Simulation summary

We ran DFT-r2SCAN on LaNiSi [I41md] and found that its rms displacement at 298 K (La, c) is 0.093 Å, its rms displacement at 298 K (La, perpendicular to c) is 0.093 Å, its rms displacement at 298 K (Ni, c) is 0.094 Å, its rms displacement at 298 K (Ni, perpendicular to c) is 0.097 Å, its rms displacement at 298 K (Si, c) is 0.090 Å and its rms displacement at 298 K (Si, perpendicular to c) is 0.094 Å. We ran DFT-r2SCAN on Sr2Np2O7 [No. 11] and found that its rms displacement at 298 K (Sr, a) is 0.090 Å, its rms displacement at 298 K (Sr, b) is 0.081 Å, its rms displacement at 298 K (Sr, c) is 0.079 Å, its rms displacement at 298 K (Np, a) is 0.061 Å, its rms displacement at 298 K (Np, b) is 0.068 Å and its rms displacement at 298 K (Np, c) is 0.059 Å. When Mg3Sn [No. 194] is calculated with DFT-r2SCAN, the rms displacement at 298 K (Mg, c) is 0.128 Å, the rms displacement at 298 K (Mg, perpendicular to c) is 0.123 Å, the rms displacement at 298 K (Sn, c) is 0.118 Å and the rms displacement at 298 K (Sn, perpendicular to c) is 0.112 Å. When BaZnTiSe4 [No. 125] is calculated with r²SCAN+rVV10, the rms displacement at 298 K (Se, c) is 0.106 Å and the rms displacement at 298 K (Se, perpendicular to c) is 0.122 Å. When CaFe2Sb2(PO4)6 [No. 148] is calculated with r²SCAN+U, the rms displacement at 298 K (Ca, c) is 0.072 Å, the rms displacement at 298 K (Ca, perpendicular to c) is 0.132 Å, the rms displacement at 298 K (Fe, c) is 0.063 Å, the rms displacement at 298 K (Fe, perpendicular to c) is 0.075 Å, the rms displacement at 298 K (Sb, c) is 0.063 Å and the rms displacement at 298 K (Sb, perpendicular to c) is 0.061 Å. We ran r²SCAN+rVV10 on Ca5Sb2Te2 [No. 64] and found that its rms displacement at 298 K (Te, a) is 0.090 Å, its rms displacement at 298 K (Te, b) is 0.123 Å and its rms displacement at 298 K (Te, c) is 0.128 Å. We ran DFT-r2SCAN on CaHf(BO3)2 [No. 148] and found that its rms displacement at 298 K (Ca, c) is 0.080 Å, its rms displacement at 298 K (Ca, perpendicular to c) is 0.086 Å, its rms displacement at 298 K (Hf, c) is 0.071 Å, its rms displacement at 298 K (Hf, perpendicular to c) is 0.063 Å, its rms displacement at 298 K (B, c) is 0.082 Å and its rms displacement at 298 K (B, perpendicular to c) is 0.070 Å. When Hf3BN2 [No. 71] is calculated with DFT-r2SCAN, the rms displacement at 298 K (N, a) is 0.062 Å, the rms displacement at 298 K (N, b) is 0.060 Å and the rms displacement at 298 K (N, c) is 0.060 Å.